Calculated properties

Within DFT-r2SCAN, Zn₂Pt₃Hf (space group P3̄m1) is found to have a DOS at the Fermi level (SOC included) of 0.38 per eV per atom and a cohesive energy including spin-orbit coupling of 4.83 eV per atom. Sr2MnReO6 (space group P21/c) was studied in r²SCAN+U, where its DOS at the Fermi level (SOC included) equals 0.16 per eV per atom. AlCu₂Te₃ (space group Cc) was studied in r²SCAN+rVV10, where its DOS at the Fermi level (SOC included) equals 0.41 per eV per atom. PdPt8Al2 (space group C2/m) was studied in DFT-r2SCAN, where its DOS at the Fermi level (SOC included) equals 0.64 per eV per atom. Within DFT-r2SCAN, ZnPtCoZr (space group F4̄3m) is found to have a DOS at the Fermi level (SOC included) of 0.31 per eV per atom and a cohesive energy including spin-orbit coupling of 4.83 eV per atom. Ba2CuAgSb2 (space group P-6m2) was studied in r²SCAN+rVV10, where its DOS at the Fermi level (SOC included) equals 0.017 per eV per atom. IrRh₂Mg₃Y₃ (space group P6̄2m) was studied in DFT-r2SCAN, where its DOS at the Fermi level (SOC included) equals 0.51 per eV per atom and its cohesive energy including spin-orbit coupling equals 4.47 eV per atom. Within DFT-r2SCAN, Ir₄RhY₂B₄ (space group Fmmm) is found to have a DOS at the Fermi level (SOC included) of 0.31 per eV per atom and a cohesive energy including spin-orbit coupling of 6.60 eV per atom. Within DFT-r2SCAN, Pd5AuIn2 (space group I4/mmm) is found to have a DOS at the Fermi level (SOC included) of 0.35 per eV per atom. ordered SrIr₂Sn₁.₅Ge₀.₅ (space group P4̄m2) was studied in DFT-r2SCAN, where its DOS at the Fermi level (SOC included) equals 0.47 per eV per atom. Within DFT-r2SCAN, IrCo₃Ti₄ (space group R3̄m) is found to have a DOS at the Fermi level (SOC included) of 0.67 per eV per atom and a cohesive energy including spin-orbit coupling of 5.44 eV per atom. Within DFT-r2SCAN, Ga₅PtZr (space group P4/mmm) is found to have a DOS at the Fermi level (SOC included) of 0.37 per eV per atom.